First-principles data

| Crystal | Case | Functional | Work function Φ [eV] |
|---|---|---|---|
| WSeTe | 2D form | PW91 | 4.62 |